When CrON (C2/m, monoclinic) is calculated with r²SCAN, the B/G ratio is 1.55, the compressional wave velocity is 9.39 km/s, the shear wave velocity is 5.53 km/s, the average elastic wave velocity vm is 6.13 km/s, the Debye temperature θD is 898 K and the glass limit of κ_lat is 2.8 W m⁻¹ K⁻¹. We ran r²SCAN on InNi4Ti5 (P4/m, tetragonal) (remark: metallic, and in good metals electrons carry most of the heat) and found that its B/G ratio is 3.02, its compressional wave velocity is 5.75 km/s, its shear wave velocity is 2.75 km/s, its average elastic wave velocity vm is 3.10 km/s, its Debye temperature θD is 378 K and its glass limit of κ_lat is 1.1 W m⁻¹ K⁻¹.